Simulation summary

Q: What does GGA-PBEsol give for K2TaPO6 in Fm-3m (remark: doubtful)?
A: The hole eff. mass (directional harmonic avg.) is 1.294 m₀.